First-principles data

harmonic transition-state theory on rev-vdW-DF2 gives the loss of one F atom from adsorbed Al(CH$_3$)$_3$F to the Mo(321) surface, leaving Al(CH$_3$)$_3$* and F* (remark: this method missed its lab check on barriers; only an estimate, as no saddle converged) a log10 of the reverse rate constant in s⁻¹ at 300 °C, per site at unit coverages of 2.4.